{"formula": "(121)-oriented BeLi4Se3 surface", "sg": "I4_1/a, no. 88", "xc": "r2SCAN", "surface energy γ [J m-2]": 0.27}
{"formula": "(010)-oriented RhV4 surface", "sg": "C2/m, no. 12", "xc": "r2SCAN", "surface energy γ [J m-2]": 2.81}
{"formula": "(010)-oriented Be4CCaN2 surface", "sg": "Amm2, no. 38", "xc": "r2SCAN", "surface energy γ [J m-2]": 1.73}
{"formula": "(11-1)-oriented Ag2CoF3O4S surface", "sg": "P1, no. 1", "xc": "r2SCAN", "remark": "may be polar", "surface energy γ [J m-2]": 0.37}
{"formula": "(11-2)-oriented Cr4FeNaS8 surface", "sg": "Cm, no. 8", "xc": "r2SCAN", "remark": "may be polar", "surface energy γ [J m-2]": 0.47}
{"formula": "(001)-oriented Al2Fe2Mn surface", "sg": "I4mm, no. 107", "xc": "r2SCAN", "surface energy γ [J m-2]": 1.76}
{"formula": "(211)-oriented AlB4Y surface", "sg": "Pbam, no. 55", "xc": "r2SCAN", "surface energy γ [J m-2]": 1.98}
{"formula": "(111)-oriented molybdenum(III) oxide surface", "sg": "Ia-3, no. 206", "xc": "r2SCAN+U", "surface energy γ [J m-2]": 1.24}
{"formula": "(10-1)-oriented AgAl2CuS4 surface", "sg": "Pc, no. 7", "xc": "r2SCAN", "surface energy γ [J m-2]": 0.57}
{"formula": "(011)-oriented ordered Cs0.75Li0.25Ge surface", "sg": "Pnma, no. 62", "xc": "r2SCAN", "remark": "perhaps lowered by a distortion", "surface energy γ [J m-2]": 0.28}
{"formula": "(001)-oriented O8Sr2Tc3 surface", "sg": "Cmmm, no. 65", "xc": "r2SCAN", "surface energy γ [J m-2]": 1.31}
{"formula": "(100)-oriented As2Mn2Te5Zn6 surface", "sg": "I-4m2, no. 119", "xc": "r2SCAN+rVV10", "surface energy γ [J m-2]": 0.59}
{"formula": "(112)-oriented Al4Fe5Gd surface", "sg": "Pmmm, no. 47", "xc": "r2SCAN", "remark": "perhaps lowered by a distortion", "surface energy γ [J m-2]": 1.34}
{"formula": "(122)-oriented Cr3Ge3HfTi2 surface", "sg": "Amm2, no. 38", "xc": "r2SCAN", "surface energy γ [J m-2]": 1.93}
{"formula": "(012)-oriented FeMoSi surface", "sg": "Pnma, no. 62", "xc": "r2SCAN", "surface energy γ [J m-2]": 2.37}
{"formula": "(221)-oriented Nb3Pd surface", "sg": "Pm-3n, no. 223", "xc": "r2SCAN", "surface energy γ [J m-2]": 2.51}
{"formula": "(11-20)-oriented B3Fe7 surface", "sg": "P6_3mc, no. 186", "xc": "PBEsol", "surface energy γ [J m-2]": 3.11}
{"formula": "Co4GaGe3", "sg": "R3", "case": "(10-11) surface", "xc": "r2SCAN", "surface energy γ [J m-2]": 1.41}
{"formula": "(101)-oriented Fe4Ir9Rh3 surface", "sg": "P-42m, no. 111", "xc": "r2SCAN", "surface energy γ [J m-2]": 2.31}
{"formula": "(101)-oriented F6FeKPd surface", "sg": "I4/mmm, no. 139", "xc": "r2SCAN+U", "surface energy γ [J m-2]": 0.83}
{"formula": "(301)-oriented AgCo3O12Ru4 surface", "sg": "Im-3, no. 204", "xc": "r2SCAN", "surface energy γ [J m-2]": 1.54}
{"formula": "(210)-oriented Ba2BiInO6 surface", "sg": "Fm-3m, no. 225", "xc": "r2SCAN", "surface energy γ [J m-2]": 1.19}
{"formula": "(321)-oriented AgCs surface", "sg": "Pm-3m, no. 221", "xc": "r2SCAN", "surface energy γ [J m-2]": 0.09}
{"formula": "(01-11)-oriented Al3CoFe surface", "sg": "P3m1, no. 156", "xc": "r2SCAN", "surface energy γ [J m-2]": 1.76}
{"formula": "(110)-oriented BaGeTe4Tl2 surface", "sg": "I-42m, no. 121", "xc": "r2SCAN", "surface energy γ [J m-2]": 0.15}
{"formula": "(010)-oriented AlCePt surface", "sg": "Imm2, no. 44", "xc": "r2SCAN", "surface energy γ [J m-2]": 1.24}
{"formula": "GdBrCl", "sg": "P63mc", "case": "(10-14) surface", "xc": "r2SCAN+rVV10", "remark": "may be polar", "surface energy γ [J m-2]": 0.47}
{"formula": "(210)-oriented AlOsReTa surface", "sg": "F-43m, no. 216", "xc": "r2SCAN", "surface energy γ [J m-2]": 3.16}
{"formula": "(311)-oriented GeS4V2 surface", "sg": "Fd-3m, no. 227", "xc": "r2SCAN", "surface energy γ [J m-2]": 0.62}
{"formula": "(001)-oriented Al2Ge2O7 surface", "sg": "P2/m, no. 10", "xc": "r2SCAN", "surface energy γ [J m-2]": 1.31}
{"formula": "CsTiS2", "sg": "I-4m2", "case": "(211) surface", "xc": "r2SCAN", "surface energy γ [J m-2]": 0.19}
{"formula": "Pd7B3", "sg": "P63mc", "case": "(10-10) surface", "xc": "r2SCAN", "surface energy γ [J m-2]": 1.60}